When rock-salt tantalum monocarbide (biaxially strained by -1.5% in the (110) plane) is calculated with PBEsol, the theoretical band gap E<sub>g</sub> is 0.00 eV.
When SrAuSi in P-6m2, no. 187 is calculated with LDA, the atomic volume is 23.3 Å^3/atom.
We ran rev-vdW-DF2 on Sb<sub>4</sub>Se<sub>3</sub> in R-3m, no. 166 and found that its bulk modulus is 39 GPa.
When Sb<sub>2</sub>S<sub>3</sub> (antimony(III) sulfide) in P2<sub>1</sub>/c, no. 14 (biaxially strained by +0.8% in the (010) plane) is calculated with rVV10 (remark: without LO-TO splitting), the highest optical phonon frequency at Γ is 319 cm-1.
We ran HSE06 on MgAgSb in P63mc (remark: doubtful: it includes the strain energy of another functional's geometry) and found that its E<sub>form</sub> is -0.25 eV per atom.
We ran vdW-DF2 on BaV<sub>2</sub>PdO<sub>8</sub> in P-3, no. 147 ((11-20) biaxial strain, ε<sub>∥</sub> = +2%, ε<sub>⊥</sub> = 0) and found that its E(ε) − E(0) is 3.147 meV per atom and its average in-plane stress (tensile positive) is 1.875 GPa.
We ran rVV10 on AsCl<sub>2</sub>Br in P1, no. 1 (8 GPa) (remark: without LO-TO splitting) and found that its highest optical phonon frequency at Γ is 321 cm-1.
When HgCd<sub>3</sub>S<sub>2</sub>Te<sub>2</sub> in P3m1, no. 156 is calculated with Stillinger-Weber (force field), the G<sub>VRH</sub> is 23.59 GPa, the modulus of elasticity (Hill average) is 60.87 GPa, the elastic stiffness c11 is 76.18 GPa, the elastic stiffness c12 is 31.46 GPa, the elastic stiffness c13 is 32.32 GPa and the elastic stiffness c33 is 92.91 GPa.